Calculated properties

Q: What does r2SCAN give for an O vacancy near the interface of monoclinic HfO2(001) on amorphous SiO2 (4.6 Å into the amorphous SiO2 from interface 2, at a site bonded to 2 Si) (remark: one site in one model; shallow levels aren't counted)?
A: The equilibrium defect charge state for EF at the monoclinic HfO2 VBM is 2 e and the stable charge state for a Fermi level at the conduction band bottom of monoclinic HfO2 is 0.00 e.